CuNbO3F (space group P-1, triclinic), (010) surface by r²SCAN+U => surface energy γ 0.52 J m⁻²
AgAl2 (space group Fm-3m, cubic) by DFT-r2SCAN => magnetic moment per atom 0.00 μB/atom